{"compound": "ordered Cs₀.₂₅Rb₀.₇₅Au", "space_group": "R-3m", "method": "r2SCAN", "directionally averaged hole effective mass (harmonic mean) [mₑ]": 0.192}
{"compound": "magnesium metagermanate ilmenite", "method": "HSE06", "directionally averaged hole effective mass (harmonic mean) [mₑ]": 1.690}
{"compound": "MgBe₇C₄", "space_group": "P-43m", "method": "SG4", "directionally averaged hole effective mass (harmonic mean) [mₑ]": 0.347, "polycrystalline shear modulus in the Voigt-Reuss-Hill approximation [GPa]": 147.6, "Young's modulus (Voigt–Reuss–Hill average) [GPa]": 349.6, "max. Γ phonon freq. (computed cell) [cm^-1]": 888.2, "formation energy referenced to the Fm-3m phases of Mg₂C and Be₂C [meV atom⁻¹]": 176.4, "polycrystalline Poisson's ratio ν (Hill average)": 0.184}
{"compound": "Cd₈Zn₂SeS₇Te₂", "space_group": "C2", "method": "PBEsol", "directionally averaged hole effective mass (harmonic mean) [mₑ]": 0.561, "formation energy referenced to the Imm2 phases of Cd₄ZnS₄Te and Cd₄ZnSe₄Te [meV atom⁻¹]": 1.060}
{"compound": "ScOBr (scandium oxide bromide)", "space_group": "Pmmn", "system": "two-dimensional (2D) nanosheet, layer count 1", "method": "r²SCAN+D3(BJ)-ATM", "directionally averaged hole effective mass (harmonic mean) [mₑ]": 1.118}
{"compound": "Rb₂TiBr₂Cl₄", "space_group": "I4/mmm", "method": "PBEsol", "remark": "doubtful", "directionally averaged hole effective mass (harmonic mean) [mₑ]": 1.226}
{"compound": "InSb₃S₆", "space_group": "P2₁/m", "system": "two-dimensional (2D) nanosheet, layer count 1", "method": "rVV10", "directionally averaged hole effective mass (harmonic mean) [mₑ]": 0.613}
{"compound": "InSb₃Se₂Te₄", "space_group": "Pm", "method": "HLE17", "remark": "doubtful", "directionally averaged hole effective mass (harmonic mean) [mₑ]": 0.389}